When monoclinic ordered Sn₀.₄Ge₀.₆S in C2/m is calculated with DFT (PBE), the volume is 22.3 Å³ per atom.
When monoclinic ZnAl₂ZrN₄ in Pm (at 3 GPa) is calculated with DFT (PBEsol), the volume is 11.7 Å³ per atom.